Computed values

Crystal  Symmetry  Case  Method  Remark  Result
ZrSi2  Cmcm  Cr on Zr's site, rich limits set by the pure elements or spontaneous vacancies, ignoring other compounds  optB86b-vdW on r2SCAN geometries  not checked against measurements; may not be converged with the cell's size  solution energy (Zr-rich, Cr from bulk Cr) 2.98 eV; solution energy (Si-rich, Cr from bulk Cr) 0.97 eV
hafnium monocarbide (HfC)  Fm-3m, no. 225  Sn(i)  optB86b-vdW on r2SCAN geometries  not checked against measurements; it pushes an atom of C off its site  solution energy (against bulk Sn) 9.87 eV
pentatitanium trisilicide (Ti5Si3)  P63/mcm, no. 193  C(i), most favorable site, C 6-fold coordinated to Ti, μ_C referenced to CH4 consumed and H2 formed  r2SCAN  not checked against measurements  solution energy (without zero-point energy) -0.67 eV; solution energy (with zero-point energy) -1.24 eV
ZrN  Fm-3m  Y on Zr's site  optB86b-vdW on r2SCAN geometries  not checked against measurements  solution energy (against bulk Y and bulk Zr) 0.12 eV
cobalt monosilicide (CoSi)  P213, no. 198  I at a vacancy trap on the Si sublattice, I coordinated by 7 Co and 6 Si, vacancy formation energy included, I referenced to I2 gas and removed Si to elemental Si  RPBE on rescaled r2SCAN geometries  not checked against measurements  solution energy (without zero-point energy) 6.11 eV; solution energy (with zero-point energy from r2SCAN) 6.15 eV
Ta5N6  P63/mcm  interstitial O, most stable site, O taken from O2 gas  PBEsol on rescaled r2SCAN geometries  not checked against measurements; the real crystal is probably full of vacancies, unlike this ideal one  solution energy (without zero-point energy) 0.90 eV; solution energy (with zero-point energy from r2SCAN) 0.96 eV
molybdenum mononitride (MoN)  Pnma, no. 62  Br(i), lowest-energy site, Br referenced to gas-phase Br2  RPBE on rescaled r2SCAN geometries  not checked against measurements; the defect's cell may have distorted, which slightly raises its energy; the small cell strains the interstitial, raising its energy  solution energy (without zero-point energy) 8.02 eV; solution energy (with zero-point energy from r2SCAN) 8.06 eV
W2C  P-31m  Ca on W's site, rich limits set by the pure elements or spontaneous vacancies, ignoring other compounds  optB86b-vdW on r2SCAN geometries  not checked against measurements  solution energy (W-rich, Ca from bulk Ca) 0.95 eV; solution energy (C-rich, Ca from bulk Ca) 0.88 eV
TiSi  Pnma  Cu on Ti's site, rich limits set by the pure elements or spontaneous vacancies, ignoring other compounds  RPBE on r2SCAN geometries  not checked against measurements  solution energy (Ti-rich, Cu from bulk Cu) 2.76 eV; solution energy (Si-rich, Cu from bulk Cu) 1.29 eV
tantalum mononitride (TaN)  P-6m2, no. 187  Ge(Ta)  PBEsol on r2SCAN geometries  not checked against measurements  solution energy (against bulk Ge and bulk Ta) 4.32 eV
trimolybdenum silicide (Mo3Si)  Pm-3n, no. 223  Zr(Si), chemical potentials bounded by the elemental phases or spontaneous vacancy formation, competing compounds not considered  RPBE on r2SCAN geometries  not checked against measurements  solution energy (Mo-rich, Zr from bulk Zr) 1.26 eV; solution energy (Si-rich, Zr from bulk Zr) 2.48 eV
amorphous Ru50Ti50 with one added Si atom  -  relaxed from the largest voids, site-averaged  r2SCAN  not checked against measurements; a learned potential made the glass; the glass settled further at some sites  solution energy (against bulk Si) -1.08 eV